First-principles data

At the r2SCAN+rVV10 level, amorphous Si59Al35B6 oxynitride with 34% N (remark: a learned potential made the glass) shows a density of 2.795 g/cm³, a Young's modulus of 140.090 GPa, a mean coordination of the cations of 4.042, a mean bond length of 1.721 Å and a formation energy of -2.293 eV/atom.